When F₂ adsorbed on bare θ-TaN(0001), ending in Ta (coverage 1.12 per nm², reacted: split into 2 × F (on Ta), 1 F-F bond opened) is calculated with rev-vdW-DF2 (remark: the surface is metastable, as it has a lower form), the shortest bond from adsorbate F to surface Ta is 2.19 angstrom.